{"formula": "W_2 cluster on α-cristobalite SiO2(101) (2.4 OSiMe3/nm², 2.4 OH/nm²)", "case": "unreacted with the surface", "xc": "DFT-PBEsol", "remark": "the same calculation in r2SCAN+rVV10 missed its lab check; may include a change of the surface itself; an atom lies within the surface; rests on an intact structure that is metastable against reacting with the surface", "heaped or upright minus flat-lying energy difference [eV]": 0.04}